Computed values

## ordered PbSn<sub>2</sub>Se<sub>1.5</sub>Te<sub>1.5</sub> (P2/m), (001)-plane biaxial strain: -2.4%
PET-MAD-S 1.6 (machine-learned potential) results
energy difference ΔE with respect to the unstrained lattice: 6.074 meV atom⁻¹
average in-plane normal stress (+ tensile, − compressive): -1.330 GPa